Calculated properties

When Gd6O(CO3)6(OH)4 [#143] is calculated with DFT (r2SCAN), the bulk modulus B0 is 108 GPa. When La3AuO4 [#123] is calculated with QSGW with the vertex, the quasiparticle band gap from QSGW including vertex corrections is 3.24 eV and the smallest direct gap in vertex-corrected quasiparticle self-consistent GW is 3.62 eV. We ran DFT (r2SCAN) on HfZrSiS2 [#129] and found that its theoretical bandgap is 0.00 eV. We ran r2SCANh on KBa11Mn23BP24 [#8] and found that its cell volume per atom is 21.8 Å3/atom. When Mn2Ge [P63/mmc] is calculated with DFT (r2SCAN), the net spin moment is 0.00 μ_B/atom. We ran DFT (r2SCAN) on BiCuI4 [#91] and found that its net spin moment is 0.00 μ_B/atom. We ran hybrid DFT (HSE06) on RbTlTi2O5 [#8] and found that its theoretical Eg (direct) is 4.08 eV, its theoretical Eg^SOC is 3.83 eV, its ρ_calc is 5.15 g cm⁻³ and its energy above the convex hull of competing phases is 30 meV/atom. When the (0001) facet of Ba3Sr3CuSb2 [#189] is calculated with DFT (r2SCAN), the surface energy σ is 0.47 J m-2. When Sc3BO2 [P63/mmc] is calculated with DFT (r2SCAN), the net spin moment is 0.00 μ_B/atom. When CaY2MgAl2Hf2O12 [I-42d] is calculated with DFT (r2SCAN), the cell volume per atom is 12.2 Å3/atom. We ran r2SCAN+rVV10 on the (10-3) surface of ZnBe4Se4S [P21] and found that its surface energy σ is 0.64 J m-2. We ran DFT (r2SCAN) on KW3Si6N12 [#189] and found that its ρ_calc is 5.02 g cm⁻³, its energy above the convex hull of competing phases is 26 meV/atom, its E_coh per atom is 6.05 eV per atom and its DOS at the Fermi level is 0.09 per eV per atom. When CuGa2O3(OH) [#11] is calculated with hybrid DFT (HSE06), the theoretical bandgap is 2.84 eV. When the (311) facet of Ru2ZnSn [#225] is calculated with r2SCAN+rVV10, the work function is 4.30 eV. We ran DFT (r2SCAN) on Hf3In2B4 [C2/m] and found that its net spin moment is 0.00 μ_B/atom. We ran DFT (r2SCAN) on Bi2In13Se21 [R-3] and found that its formation energy from the elements is -0.61 eV per atom. When YTeCl [#62] is calculated with r2SCAN+rVV10, the formation energy from the elements is -2.02 eV per atom. We ran DFT (r2SCAN) on LiCr4N5 [#166] and found that its cell volume per atom is 8.9 Å3/atom. We ran r2SCAN+rVV10 on ZrTe2 [#186] and found that its cell volume per atom is 31.3 Å3/atom. When Ti4Ni15Si [P4/m] is calculated with DFT (r2SCAN), the formation energy from the elements is -0.45 eV per atom. We ran rev-vdW-DF2 on ScO(NO3) [#67] and found that its cell volume per atom is 13.3 Å3/atom. When the (201) facet of ThHf2O6 [#62] (against: GaN) is calculated with band alignment (HSE06, as a correction to r2SCAN) (remark: about 0.7 eV less on a face of like energy), the barrier height for electron injection from GaN (HSE06) is 2.57 eV. When Sc9Pt10 [P4/m] is calculated with DFT (r2SCAN), the formation energy from the elements is -1.22 eV per atom. We ran DFT (r2SCAN) on K2Pd2Se [#139] and found that its net spin moment is 0.00 μ_B/atom.